DFT results

A nanosheet of ordered Sn0.5Ge0.5SeS was studied in PBE+D3(BJ) (remark: doubtful: it includes the strain energy of another functional's geometry), where its ΔE_mix vs. isostructural 2D SnGeSe4 and 2D SnGeS4 equals -2.983 meV atom⁻¹.